First-principles data

β-phase Si₃N₄(0001) (areal densities: OH 6.0 nm⁻², NH 6.0 nm⁻²), ordered monolayer of the aminosilane C15H35NOSi (O-H* + R-SiMe2(NMe2) → O-SiMe2R* + HNMe2, R = 11-hydroxyundecyl), 2 molecules per nm², 1 per cell
functional: r2SCAN+rVV10 on rev-vdW-DF2 geometries
remark: not checked against measurements; the uncoated surface has a lower, rebuilt form
reaction energy per molecule (from the uncoated surface and the gas, negative if favourable): -1.62 eV

hydroxyl-covered monoclinic HfO₂(-111) with OH densities of 2.3 nm⁻² (terminal) and 2.3 nm⁻² (bridging), Zn atom (bonded to 2 C, and to O and Hf of the surface) of intact adsorbed ZnMe2, coverage 0.76 per nm²
functional: PBEsol ΔSCF on r2SCAN+rVV10 geometries
remark: not checked against measurements
core-level Zn 2p3/2 binding-energy shift (relative to Zn bonded to 2 C in gaseous ZnMe2): -1.95 eV

the reaction SiH3Cl* → SiH2Cl* + H* on Si-terminated tetragonal MoSi2(112) precovered with 1.8 C6H6 per nm², 1.65 nm² cell
functional: optB88-vdW//rev-vdW-DF2
remark: the same calculation in rev-vdW-DF2 missed its lab check on clean surfaces' barriers; an adsorbed state may be short-lived; DFT didn't follow the whole path
reverse activation barrier from the separately adsorbed products: 1.13 eV

oxygen interstitial (O_i) in amorphous Ga₂O₃, at a site where it rests at charge 0 as a peroxide ion, with O bonded to Ga at 1.93 Å, Ga at 1.95 Å, and O bonded to Ga at 1.93 Å
functional: DD-PBE0
remark: a learned potential made the glass; not checked against measurements, and a related check on crystals missed; one site in one model; includes a lasting rearrangement of the glass
transition level below conduction band (0/-2): 2.17 eV
transition level above valence band (0/-2): 2.80 eV

4H-SiC in P63mc, N on C's site next to interstitial N, in its lowest form at each charge
functional: HSE06
remark: not checked against measurements
lowest principal value of the elastic dipole (positive if it expands the crystal) (charge 0): 3.5 eV
middle principal value of the elastic dipole (positive if it expands the crystal) (charge 0): 5.7 eV
highest principal value of the elastic dipole (positive if it expands the crystal) (charge 0): 29.8 eV

SiH₂Cl₂* → SiHCl₂* + H* on Si-terminated IrSi(011) (b < a < c) with 8.9 Cl nm⁻² preadsorbed, 1.57 nm² cell
functional: rev-vdW-DF2
remark: not checked against measurements; the layer rearranges into a higher form than its reference, and a lower one may exist; an adsorbed state may be short-lived
reaction energy (each species adsorbed separately): -0.70 eV

transfer of one chlorine atom from Al(CH₃)₂Cl* to the surface, leaving Al(CH₃)₂*, on Al/Ni-terminated NiAl(110) with Ni preadsorbed at an areal density of 22.4 nm⁻², 0.94 nm² cell
functional: harmonic transition-state theory on RPBE//rev-vdW-DF2
remark: the surface itself rearranges; the layer rearranges into a higher form than its reference, and a lower one may exist
log10 of the reaction probability per collision from the gas (300 °C): 0.0

amorphous oxide of Ga and Zn in the atomic ratio 1:2, Zn atom (bonded to 4 O; to 5 O without the defect; 3.77 Å from the defect) at an O vacancy holding two H (charge 0; as two H on metals; the missing O was bonded to 1 Ga and 3 Zn; nearest metals Ga at 1.8 Å, Zn at 2.1 Å, Zn at 2.2 Å, Zn at 3.1 Å and Zn at 3.2 Å)
functional: r²SCAN
remark: not checked against measurements; a learned potential made the glass; includes a lasting rearrangement of the glass; with the core hole its sign may differ
initial-state Zn 1s binding-energy shift (relative to its element's mean in the defect-free film): 0.25 eV
initial-state Zn 1s binding-energy shift (relative to the same atom without the defect): 0.06 eV

the gas-phase protolysis Ni(CH2CHCH2)Cp + CH3CH2OH → Ni(CH2CHCH2)(CH3CH2O) + CpH
functional: ωB97M-V//ωB97X-D3(BJ)
remark: this method missed its lab check on transition metals' reaction enthalpies
reaction enthalpy at 298 K: 131.9 kJ/mol
Gibbs energy of reaction at 100 °C and 1 bar: 126.5 kJ/mol
Gibbs energy of reaction at 200 °C and 1 bar: 125.7 kJ/mol
Gibbs energy of reaction at 300 °C and 1 bar: 125.1 kJ/mol
Gibbs energy of reaction at 400 °C and 1 bar: 124.6 kJ/mol

monoclinic ZrO2 in P21/c, Si on Zr's site next to a vacancy of Zr, charge -4, C1 symmetry, atom: the defect's Si, with 4 O and 1 Zr as neighbours
functional: r²SCAN
on-site force constant (stiffest axis, with all other atoms held): 59.9 eV/Å²
on-site force constant (middle axis, with all other atoms held): 46.6 eV/Å²
on-site force constant (softest axis, with all other atoms held): 27.4 eV/Å²

antiparallel bilayer of CdCl2 on SnSe2 with its upper layer shifted 7/12 of the cell's long diagonal from AbC CbA stacking, sites lettered from the bottom, anions in capitals, strained to a common lattice, AbC AcB is at 1/3
functional: r2SCAN+rVV10
remark: not checked against measurements
energy relative to AbC AcB stacking: 9.06 meV per unit cell
interlayer spacing between the facing atomic planes: 3.198 Å
electrostatic potential step (vacuum above minus below): 64.9 mV

cubic Y2O3 in Ia-3, Ni on Y's site, charge -2, spin 1/2, on the Y site with 6 O at a mean 2.28 Å, about C1 symmetry, nucleus: O with 4 Y at 2.25 to 2.31 Å, 3.64 Å from the atom with the most spin
functional: r2SCAN on HSE06 geometries
quadrupole coupling eQVzz/h of ¹⁷O: -0.82 MHz
net spin on the atom (in its Voronoi cell): -0.012 electrons